the dissociation of adsorbed CH₃CH into adsorbed CH₂CH and H on the Al/Ru-terminated RuAl(110) surface was studied in rev-vdW-DF2, where its C-H separation at the saddle point for the dissociating bond equals 1.56 Å, its magnitude of the imaginary vibrational wavenumber at the saddle point, slab kept rigid equals 767 cm^-1, its q_ads(TS), net Bader charge equals -0.66 e and its ΔZPE‡ (forward) equals -0.09 eV.